HSE06 predicts that a sheet of HfTiMoS6 (on the lattice of HfSnMoS6) has a largest single-site spin moment (m$_{max}$) of 1.818 Bohr magnetons.
r2SCAN predicts that SnHf$_{3}$C$_{2}$ (space group P$\bar{3}$m1, no. 164) has a V/N of 18.3 Å³ per atom.
PBE+U gives Al$_{2}$Ni$_{3}$O$_{6}$ (space group Pnnm, no. 58) a V/N of 10.9 Å³ per atom.
PBE gives ordered Ge$_{0.1}$Si$_{0.9}$ (space group I$\bar{4}$m2, no. 119) (-0.8% uniaxial strain along [100]) a computed band gap of 0.48 eV.
PBE predicts that divanadium hydride (space group I4$_{1}$/amd, no. 141) (+2% biaxial strain in the (100) plane, other dimensions held) has a mean density of states in a window of roughly ±0.4 eV centred on E$_{F}$ of 0.756 states/eV per atom, an E$_{strained}$ − E$_{unstrained}$ of 10.00 meV/atom and an average of the two in-plane principal stresses (tension taken as positive) of 8.180 GPa.
PBE predicts that NbRuO$_{4}$ (space group Cmmm, no. 65) (at 5 GPa) has a cell length a of 6.533 Å, a b lattice parameter of 6.621 Å, a cell length c of 3.100 Å, a volumetric mass density of 6.389 g cm⁻³ and an average nearest-neighbor distance of 2.002 Å.
PBE predicts that AlCuCoPt (space group P4mm, no. 99) (remark: doubtful) has a mean density of states in a window of roughly ±0.2 eV centred on E$_{F}$ of 0.788 states/eV per atom.
PBE predicts that calcium chloride (space group Fm$\bar{3}$m, no. 225) (remark: without LO-TO splitting) has a highest phonon wavenumber at q = 0 (without LO–TO splitting) of 186 cm⁻¹.